We ran collision-limit rate theory on PBE0-D3(BJ)//ωB97X-D3(BJ) on the exchange reaction WH3(O)Cl(g) + BH3(g) → WH4(O)(g) + BH2Cl(g) (remark: not checked against measurements; no saddle was found, and the real rate may be far lower; the pair may be trapped as a complex) and found that its upper bound on log10(k_∞/cm³ molecule⁻¹ s⁻¹) at 100 °C is -21.6, its upper bound on log10(k_∞/cm³ molecule⁻¹ s⁻¹) at 200 °C is -18.8, its upper bound on log10(k_∞/cm³ molecule⁻¹ s⁻¹) at 300 °C is -17.0 and its upper bound on log10(k_∞/cm³ molecule⁻¹ s⁻¹) at 400 °C is -15.7. When the insertion channel of the gas-phase SiHCl + AlH(CH3)2 reaction leading to AlH(SiHClCH3)(CH3) is calculated with collision theory for hard spheres 5 Å across (remark: not checked against measurements; no saddle was found, and the real rate may be far lower; may be far slower at low pressure), the upper bound on log10(k_∞/cm³ molecule⁻¹ s⁻¹) at 100 °C is -9.4, the upper bound on log10(k_∞/cm³ molecule⁻¹ s⁻¹) at 200 °C is -9.3, the upper bound on log10(k_∞/cm³ molecule⁻¹ s⁻¹) at 300 °C is -9.3 and the upper bound on log10(k_∞/cm³ molecule⁻¹ s⁻¹) at 400 °C is -9.3. When the gas-phase reaction of InF3 with (CH3)2NNH2 to form In(CH3N(CH3)NH)F2 by proton transfer and HF elimination is calculated with collision-limit rate theory on r2SCAN-D4//ωB97X-D3(BJ) (remark: the same calculation in ωB97M-V missed its lab check on rates; no saddle was found, and the real rate may be far lower; the pair may be trapped as a complex), the upper bound on log10(k_∞/cm³ molecule⁻¹ s⁻¹) at 100 °C is -10.9, the upper bound on log10(k_∞/cm³ molecule⁻¹ s⁻¹) at 200 °C is -10.8, the upper bound on log10(k_∞/cm³ molecule⁻¹ s⁻¹) at 300 °C is -10.7 and the upper bound on log10(k_∞/cm³ molecule⁻¹ s⁻¹) at 400 °C is -10.7. When the homogeneous gas-phase protolytic reaction between InCl2F and HCl producing InCl3 and HF is calculated with collision theory for hard spheres 5 Å across (remark: not checked against measurements; no saddle was found, and the real rate may be far lower), the upper bound on log10(k_∞/cm³ molecule⁻¹ s⁻¹) at 100 °C is -9.4, the upper bound on log10(k_∞/cm³ molecule⁻¹ s⁻¹) at 200 °C is -9.3, the upper bound on log10(k_∞/cm³ molecule⁻¹ s⁻¹) at 300 °C is -9.3 and the upper bound on log10(k_∞/cm³ molecule⁻¹ s⁻¹) at 400 °C is -9.3. When the homogeneous gas-phase protolytic reaction between MoO(NH2)Cl3 and NH3 producing MoO(NH2)2Cl2 and HCl is calculated with collision-limit rate theory on CCSD(T)//ωB97X-D3(BJ) (remark: the same calculation in ωB97M-V missed its lab check on rates; no saddle was found, and the real rate may be far lower; a second search found a slower path, over a saddle), the upper bound on log10(k_∞/cm³ molecule⁻¹ s⁻¹) at 100 °C is -12.2, the upper bound on log10(k_∞/cm³ molecule⁻¹ s⁻¹) at 200 °C is -11.7, the upper bound on log10(k_∞/cm³ molecule⁻¹ s⁻¹) at 300 °C is -11.4 and the upper bound on log10(k_∞/cm³ molecule⁻¹ s⁻¹) at 400 °C is -11.1. When the exchange reaction WH3(O)F(g) + AlH3(g) → WH4(O)(g) + AlH2F(g) is calculated with collision-limit rate theory on ωB97M-V//ωB97X-D3(BJ) (remark: not checked against measurements; no saddle was found, and the real rate may be far lower; the pair may be trapped as a complex), the upper bound on log10(k_∞/cm³ molecule⁻¹ s⁻¹) at 100 °C is -9.9, the upper bound on log10(k_∞/cm³ molecule⁻¹ s⁻¹) at 200 °C is -9.7, the upper bound on log10(k_∞/cm³ molecule⁻¹ s⁻¹) at 300 °C is -9.6 and the upper bound on log10(k_∞/cm³ molecule⁻¹ s⁻¹) at 400 °C is -9.5. We ran collision theory for hard spheres 5 Å across on the gas-phase abstraction reaction Al(CH3CH(CH3)O)(CH3)2 + F → Al(CH3CH(CH2)O)(CH3)2 + HF (remark: not checked against measurements; no saddle was found, and the real rate may be far lower; the pair may be trapped as a complex) and found that its upper bound on log10(k_∞/cm³ molecule⁻¹ s⁻¹) at 100 °C is -9.3, its upper bound on log10(k_∞/cm³ molecule⁻¹ s⁻¹) at 200 °C is -9.2, its upper bound on log10(k_∞/cm³ molecule⁻¹ s⁻¹) at 300 °C is -9.2 and its upper bound on log10(k_∞/cm³ molecule⁻¹ s⁻¹) at 400 °C is -9.1. When the gas-phase abstraction Sc(Me-amd)Cp2 + OH → Sc(CH3NC(CH3)NCH2)Cp2 + H2O (Me-amd: N,N'-dimethylacetamidinate) is calculated with collision theory for hard spheres 5 Å across (remark: not checked against measurements; no saddle was found, and the real rate may be far lower), the upper bound on log10(k_∞/cm³ molecule⁻¹ s⁻¹) at 100 °C is -9.3, the upper bound on log10(k_∞/cm³ molecule⁻¹ s⁻¹) at 200 °C is -9.2, the upper bound on log10(k_∞/cm³ molecule⁻¹ s⁻¹) at 300 °C is -9.2 and the upper bound on log10(k_∞/cm³ molecule⁻¹ s⁻¹) at 400 °C is -9.1. When the exchange reaction TiH3Br(g) + BH3(g) → TiH4(g) + BH2Br(g) is calculated with collision-limit rate theory on CCSD(T)//ωB97X-D3(BJ) (remark: not checked against measurements; no saddle was found, and the real rate may be far lower; the pair may be trapped as a complex), the upper bound on log10(k_∞/cm³ molecule⁻¹ s⁻¹) at 100 °C is -28.0, the upper bound on log10(k_∞/cm³ molecule⁻¹ s⁻¹) at 200 °C is -24.1, the upper bound on log10(k_∞/cm³ molecule⁻¹ s⁻¹) at 300 °C is -21.5 and the upper bound on log10(k_∞/cm³ molecule⁻¹ s⁻¹) at 400 °C is -19.7. When the gas-phase ligand exchange TiHCl3 + BH3 → TiH2Cl2 + BH2Cl is calculated with collision-limit rate theory on CCSD(T)//ωB97X-D3(BJ) (remark: not checked against measurements; no saddle was found, and the real rate may be far lower; the pair may be trapped as a complex), the upper bound on log10(k_∞/cm³ molecule⁻¹ s⁻¹) at 100 °C is -23.1, the upper bound on log10(k_∞/cm³ molecule⁻¹ s⁻¹) at 200 °C is -19.9, the upper bound on log10(k_∞/cm³ molecule⁻¹ s⁻¹) at 300 °C is -17.8 and the upper bound on log10(k_∞/cm³ molecule⁻¹ s⁻¹) at 400 °C is -16.3. We ran collision-limit rate theory on PW6B95-D3(BJ)//ωB97X-D3(BJ) on the gas-phase ligand exchange ScCp2Cl + SiH3N(CH3)2 → Sc(N(CH3)2)Cp2 + SiH3Cl (remark: not checked against measurements; no saddle was found, and the real rate may be far lower) and found that its upper bound on log10(k_∞/cm³ molecule⁻¹ s⁻¹) at 100 °C is -23.8, its upper bound on log10(k_∞/cm³ molecule⁻¹ s⁻¹) at 200 °C is -21.2, its upper bound on log10(k_∞/cm³ molecule⁻¹ s⁻¹) at 300 °C is -19.4 and its upper bound on log10(k_∞/cm³ molecule⁻¹ s⁻¹) at 400 °C is -18.2. When the gas-phase protolysis Rh(acac)(cod) + (CH3)3CNH2 → Rh((CH3)3CNH)(cod) + Hacac (Hacac: acetylacetone (enol), acac: acetylacetonate, cod: 1,5-cyclooctadiene) is calculated with collision-limit rate theory on PW6B95-D3(BJ)//ωB97X-D3(BJ) (remark: the same calculation in ωB97M-V missed its lab check on rates; no saddle was found, and the real rate may be far lower), the upper bound on log10(k_∞/cm³ molecule⁻¹ s⁻¹) at 100 °C is -30.0, the upper bound on log10(k_∞/cm³ molecule⁻¹ s⁻¹) at 200 °C is -25.5, the upper bound on log10(k_∞/cm³ molecule⁻¹ s⁻¹) at 300 °C is -22.6 and the upper bound on log10(k_∞/cm³ molecule⁻¹ s⁻¹) at 400 °C is -20.5. When the formation of SiH3N(CH2)(CH3) and HBr from SiH3N(CH3)2 and a free Br atom via gas-phase abstraction is calculated with collision-limit rate theory on CCSD(T)//ωB97X-D3(BJ) (remark: this method's rates of abstraction were about tenfold off measurements; no saddle was found, and the real rate may be far lower), the upper bound on log10(k_∞/cm³ molecule⁻¹ s⁻¹) at 100 °C is -10.2, the upper bound on log10(k_∞/cm³ molecule⁻¹ s⁻¹) at 200 °C is -9.8, the upper bound on log10(k_∞/cm³ molecule⁻¹ s⁻¹) at 300 °C is -9.5 and the upper bound on log10(k_∞/cm³ molecule⁻¹ s⁻¹) at 400 °C is -9.4. We ran collision-limit rate theory on PW6B95-D3(BJ)//ωB97X-D3(BJ) on the exchange reaction TaH3F2(g) + AlH3(g) → TaH4F(g) + AlH2F(g) (remark: not checked against measurements; no saddle was found, and the real rate may be far lower; the pair may be trapped as a complex) and found that its upper bound on log10(k_∞/cm³ molecule⁻¹ s⁻¹) at 100 °C is -14.3, its upper bound on log10(k_∞/cm³ molecule⁻¹ s⁻¹) at 200 °C is -12.9, its upper bound on log10(k_∞/cm³ molecule⁻¹ s⁻¹) at 300 °C is -12.0 and its upper bound on log10(k_∞/cm³ molecule⁻¹ s⁻¹) at 400 °C is -11.3. When the gas-phase protolysis Ru(acac)2(CO)2 + CH3CH(CH3)OH → Ru(CH3CH(CH3)O)(acac)(CO)2 + Hacac (Hacac: acetylacetone (enol), acac: acetylacetonate) is calculated with collision-limit rate theory on PBE0-D3(BJ)//ωB97X-D3(BJ) (remark: the same calculation in ωB97M-V missed its lab check on rates; no saddle was found, and the real rate may be far lower), the upper bound on log10(k_∞/cm³ molecule⁻¹ s⁻¹) at 100 °C is -26.1, the upper bound on log10(k_∞/cm³ molecule⁻¹ s⁻¹) at 200 °C is -22.4, the upper bound on log10(k_∞/cm³ molecule⁻¹ s⁻¹) at 300 °C is -19.9 and the upper bound on log10(k_∞/cm³ molecule⁻¹ s⁻¹) at 400 °C is -18.2. We ran collision-limit rate theory on ωB97M-V//ωB97X-D3(BJ) on the gas-phase ligand exchange ScCp2Cl + Si2H6 → ScHCp2 + SiH3SiH2Cl (remark: not checked against measurements; no saddle was found, and the real rate may be far lower) and found that its upper bound on log10(k_∞/cm³ molecule⁻¹ s⁻¹) at 100 °C is -26.7, its upper bound on log10(k_∞/cm³ molecule⁻¹ s⁻¹) at 200 °C is -22.9, its upper bound on log10(k_∞/cm³ molecule⁻¹ s⁻¹) at 300 °C is -20.4 and its upper bound on log10(k_∞/cm³ molecule⁻¹ s⁻¹) at 400 °C is -18.6. We ran collision-limit rate theory on ωB97M-V//ωB97X-D3(BJ) on the gas-phase ligand exchange SiH(N(CH3)2)3 + AlCl3 → SiHCl(N(CH3)2)2 + Al(N(CH3)2)Cl2 (remark: not checked against measurements; no saddle was found, and the real rate may be far lower; the pair may be trapped as a complex; a second search found a slower path, over a saddle) and found that its upper bound on log10(k_∞/cm³ molecule⁻¹ s⁻¹) at 100 °C is -10.1, its upper bound on log10(k_∞/cm³ molecule⁻¹ s⁻¹) at 200 °C is -9.9, its upper bound on log10(k_∞/cm³ molecule⁻¹ s⁻¹) at 300 °C is -9.8 and its upper bound on log10(k_∞/cm³ molecule⁻¹ s⁻¹) at 400 °C is -9.7. When the homogeneous gas-phase protolytic reaction between ScBr3 and CH3CH2OH producing Sc(CH3CH2O)Br2 and HBr is calculated with collision-limit rate theory on PBE0-D3(BJ)//ωB97X-D3(BJ) (remark: the same calculation in ωB97M-V missed its lab check on rates; no saddle was found, and the real rate may be far lower; the pair may be trapped as a complex), the upper bound on log10(k_∞/cm³ molecule⁻¹ s⁻¹) at 100 °C is -11.3, the upper bound on log10(k_∞/cm³ molecule⁻¹ s⁻¹) at 200 °C is -11.0, the upper bound on log10(k_∞/cm³ molecule⁻¹ s⁻¹) at 300 °C is -10.8 and the upper bound on log10(k_∞/cm³ molecule⁻¹ s⁻¹) at 400 °C is -10.7. We ran collision-limit rate theory on PW6B95-D3(BJ)//ωB97X-D3(BJ) on the homogeneous gas-phase protolytic reaction between Nb(NH2)3F2 and NH3 producing Nb(NH2)4F and HF (remark: the same calculation in ωB97M-V missed its lab check on rates; no saddle was found, and the real rate may be far lower) and found that its upper bound on log10(k_∞/cm³ molecule⁻¹ s⁻¹) at 100 °C is -23.6, its upper bound on log10(k_∞/cm³ molecule⁻¹ s⁻¹) at 200 °C is -20.5, its upper bound on log10(k_∞/cm³ molecule⁻¹ s⁻¹) at 300 °C is -18.5 and its upper bound on log10(k_∞/cm³ molecule⁻¹ s⁻¹) at 400 °C is -17.1. We ran collision-limit rate theory on CCSD(T)//ωB97X-D3(BJ) on the exchange reaction Ta(CH3)4Cl(g) + Al(CH3)3(g) → Ta(CH3)5(g) + Al(CH3)2Cl(g) (remark: not checked against measurements; no saddle was found, and the real rate may be far lower) and found that its upper bound on log10(k_∞/cm³ molecule⁻¹ s⁻¹) at 100 °C is -11.6, its upper bound on log10(k_∞/cm³ molecule⁻¹ s⁻¹) at 200 °C is -11.0, its upper bound on log10(k_∞/cm³ molecule⁻¹ s⁻¹) at 300 °C is -10.7 and its upper bound on log10(k_∞/cm³ molecule⁻¹ s⁻¹) at 400 °C is -10.4. We ran collision-limit rate theory on ωB97M-V//ωB97X-D3(BJ) on the gas-phase ligand exchange Hf(CH3)F3 + Al(CH3)3 → Hf(CH3)2F2 + Al(CH3)2F (remark: not checked against measurements; no saddle was found, and the real rate may be far lower; the pair may be trapped as a complex) and found that its upper bound on log10(k_∞/cm³ molecule⁻¹ s⁻¹) at 100 °C is -11.9, its upper bound on log10(k_∞/cm³ molecule⁻¹ s⁻¹) at 200 °C is -11.2, its upper bound on log10(k_∞/cm³ molecule⁻¹ s⁻¹) at 300 °C is -10.7 and its upper bound on log10(k_∞/cm³ molecule⁻¹ s⁻¹) at 400 °C is -10.4. When the gas-phase protolysis Co(tmeda)Cl2 + CH3CH(CH3)OH → Co(CH3CH(CH3)O)(tmeda)Cl + HCl (tmeda: tetramethylethylenediamine) is calculated with collision-limit rate theory on r2SCAN-D4//ωB97X-D3(BJ) (remark: the same calculation in ωB97M-V missed its lab check on rates; no saddle was found, and the real rate may be far lower), the upper bound on log10(k_∞/cm³ molecule⁻¹ s⁻¹) at 100 °C is -22.7, the upper bound on log10(k_∞/cm³ molecule⁻¹ s⁻¹) at 200 °C is -20.4, the upper bound on log10(k_∞/cm³ molecule⁻¹ s⁻¹) at 300 °C is -18.8 and the upper bound on log10(k_∞/cm³ molecule⁻¹ s⁻¹) at 400 °C is -17.7. We ran collision-limit rate theory on r2SCAN-D4//ωB97X-D3(BJ) on the gas-phase abstraction Si(CH3)3(N(CH3)2) + Br → Si(CH2)(CH3)2(N(CH3)2) + HBr (remark: no saddle was found, and the real rate may be far lower) and found that its upper bound on log10(k_∞/cm³ molecule⁻¹ s⁻¹) at 100 °C is -13.2, its upper bound on log10(k_∞/cm³ molecule⁻¹ s⁻¹) at 200 °C is -12.0, its upper bound on log10(k_∞/cm³ molecule⁻¹ s⁻¹) at 300 °C is -11.3 and its upper bound on log10(k_∞/cm³ molecule⁻¹ s⁻¹) at 400 °C is -10.7. When the exchange reaction Al(C2H5)2F(g) + Zn(C2H5)2(g) → Al(C2H5)3(g) + Zn(C2H5)F(g) is calculated with collision-limit rate theory on PW6B95-D3(BJ)//ωB97X-D3(BJ) (remark: not checked against measurements; no saddle was found, and the real rate may be far lower), the upper bound on log10(k_∞/cm³ molecule⁻¹ s⁻¹) at 100 °C is -22.3, the upper bound on log10(k_∞/cm³ molecule⁻¹ s⁻¹) at 200 °C is -19.7, the upper bound on log10(k_∞/cm³ molecule⁻¹ s⁻¹) at 300 °C is -18.0 and the upper bound on log10(k_∞/cm³ molecule⁻¹ s⁻¹) at 400 °C is -16.8. When the gas-phase ligand exchange Cu(dmap)2 + SiH3N(CH3)2 → Cu(N(CH3)2)(dmap) + SiH3OCH(CH2N(CH3)2)(CH3) (dmap: 1-dimethylamino-2-propoxide) is calculated with collision-limit rate theory on PBE0-D3(BJ)//ωB97X-D3(BJ) (remark: not checked against measurements; no saddle was found, and the real rate may be far lower; a second search found a slower path, over a saddle), the upper bound on log10(k_∞/cm³ molecule⁻¹ s⁻¹) at 100 °C is -14.6, the upper bound on log10(k_∞/cm³ molecule⁻¹ s⁻¹) at 200 °C is -13.1, the upper bound on log10(k_∞/cm³ molecule⁻¹ s⁻¹) at 300 °C is -12.2 and the upper bound on log10(k_∞/cm³ molecule⁻¹ s⁻¹) at 400 °C is -11.6. When the exchange reaction IrCl(CO)3(g) + Al(N(CH3)2)3(g) → Ir(N(CH3)2)(CO)3(g) + Al(N(CH3)2)2Cl(g) is calculated with collision-limit rate theory on r2SCAN-D4//ωB97X-D3(BJ) (remark: not checked against measurements; no saddle was found, and the real rate may be far lower; the pair may be trapped as a complex), the upper bound on log10(k_∞/cm³ molecule⁻¹ s⁻¹) at 100 °C is -9.7, the upper bound on log10(k_∞/cm³ molecule⁻¹ s⁻¹) at 200 °C is -9.6, the upper bound on log10(k_∞/cm³ molecule⁻¹ s⁻¹) at 300 °C is -9.6 and the upper bound on log10(k_∞/cm³ molecule⁻¹ s⁻¹) at 400 °C is -9.6. When the gas-phase ligand exchange ZrHCl3 + AlH3 → ZrH2Cl2 + AlH2Cl is calculated with collision-limit rate theory on r2SCAN-D4//ωB97X-D3(BJ) (remark: not checked against measurements; no saddle was found, and the real rate may be far lower; the pair may be trapped as a complex), the upper bound on log10(k_∞/cm³ molecule⁻¹ s⁻¹) at 100 °C is -15.7, the upper bound on log10(k_∞/cm³ molecule⁻¹ s⁻¹) at 200 °C is -14.1, the upper bound on log10(k_∞/cm³ molecule⁻¹ s⁻¹) at 300 °C is -13.0 and the upper bound on log10(k_∞/cm³ molecule⁻¹ s⁻¹) at 400 °C is -12.3. When the exchange reaction AlF3(g) + In(CH3)3(g) → Al(CH3)F2(g) + In(CH3)2F(g) is calculated with collision-limit rate theory on CCSD(T)//ωB97X-D3(BJ) (remark: not checked against measurements; no saddle was found, and the real rate may be far lower; the pair may be trapped as a complex), the upper bound on log10(k_∞/cm³ molecule⁻¹ s⁻¹) at 100 °C is -16.8, the upper bound on log10(k_∞/cm³ molecule⁻¹ s⁻¹) at 200 °C is -15.2, the upper bound on log10(k_∞/cm³ molecule⁻¹ s⁻¹) at 300 °C is -14.1 and the upper bound on log10(k_∞/cm³ molecule⁻¹ s⁻¹) at 400 °C is -13.3. When the exchange reaction HfH3F(g) + AlH3(g) → HfH4(g) + AlH2F(g) is calculated with collision-limit rate theory on PBE0-D3(BJ)//ωB97X-D3(BJ) (remark: not checked against measurements; no saddle was found, and the real rate may be far lower; the pair may be trapped as a complex), the upper bound on log10(k_∞/cm³ molecule⁻¹ s⁻¹) at 100 °C is -19.0, the upper bound on log10(k_∞/cm³ molecule⁻¹ s⁻¹) at 200 °C is -16.9, the upper bound on log10(k_∞/cm³ molecule⁻¹ s⁻¹) at 300 °C is -15.6 and the upper bound on log10(k_∞/cm³ molecule⁻¹ s⁻¹) at 400 °C is -14.6. We ran collision-limit rate theory on PBE0-D3(BJ)//ωB97X-D3(BJ) on the gas-phase protolysis Co(acac)2 + (CH3)2NNH2 → Co(CH3N(CH3)NH)(acac) + Hacac (Hacac: acetylacetone (enol), acac: acetylacetonate) (remark: the same calculation in ωB97M-V missed its lab check on rates; no saddle was found, and the real rate may be far lower; a ground state's spin is unsure) and found that its upper bound on log10(k_∞/cm³ molecule⁻¹ s⁻¹) at 100 °C is -26.2, its upper bound on log10(k_∞/cm³ molecule⁻¹ s⁻¹) at 200 °C is -22.3, its upper bound on log10(k_∞/cm³ molecule⁻¹ s⁻¹) at 300 °C is -19.8 and its upper bound on log10(k_∞/cm³ molecule⁻¹ s⁻¹) at 400 °C is -18.0. When the homogeneous gas-phase protolytic reaction between MoH2Cl2 and H2 producing MoH3Cl and HCl is calculated with collision-limit rate theory on ωB97M-V//ωB97X-D3(BJ) (remark: this method missed its lab check on rates; no saddle was found, and the real rate may be far lower), the upper bound on log10(k_∞/cm³ molecule⁻¹ s⁻¹) at 100 °C is -27.7, the upper bound on log10(k_∞/cm³ molecule⁻¹ s⁻¹) at 200 °C is -23.6, the upper bound on log10(k_∞/cm³ molecule⁻¹ s⁻¹) at 300 °C is -20.9 and the upper bound on log10(k_∞/cm³ molecule⁻¹ s⁻¹) at 400 °C is -19.1. We ran collision-limit rate theory on ωB97M-V//ωB97X-D3(BJ) on the gas-phase ligand exchange Mo((CH3)3CN)2Cl2 + BH3 → MoH((CH3)3CN)2Cl + BH2Cl (remark: not checked against measurements; no saddle was found, and the real rate may be far lower; the pair may be trapped as a complex) and found that its upper bound on log10(k_∞/cm³ molecule⁻¹ s⁻¹) at 100 °C is -10.9, its upper bound on log10(k_∞/cm³ molecule⁻¹ s⁻¹) at 200 °C is -10.3, its upper bound on log10(k_∞/cm³ molecule⁻¹ s⁻¹) at 300 °C is -9.9 and its upper bound on log10(k_∞/cm³ molecule⁻¹ s⁻¹) at 400 °C is -9.7.